DFT results

crystal	theory	minimum interfacial distance [Å]	interface dipole potential [eV]
Im-3m Mo (110)/Pca2_1 ZrO2 (100), fit 3	r2SCAN+rVV10	2.01	0.202